GaOCl (gallium oxychloride) (Cmcm, no. 63) by r2SCAN+rVV10 -> energy of formation -1.79 eV per atom
AgLaO2 (R-3m) by PBEsol -> volume 18.9 Å³ per atom
PrMg2PdSi (I4/mmm, no. 139) by r2SCAN -> energy of formation -0.64 eV per atom
CsVF3 (Pm-3m) by r2SCAN+U -> largest atomic moment 2.32 μB, magnetisation 0.00 T, lead of parallel spins over the best other order -26 meV per magnetic atom